Computed values

[r²SCAN+rVV10] Er1 K2 Pr1 S4 in P2/m: distance to the next valence band = 0.00 eV
[r²SCAN+rVV10] Cs1 Hg1 La1 S3 in Cmcm: distance to the next valence band = 0.00 eV
[r2SCAN] Nb2P4O15 in P21: distance to the next valence band = 0.00 eV
[r2SCAN] BaNb2O4 in Pbcm: distance to the next valence band = 0.37 eV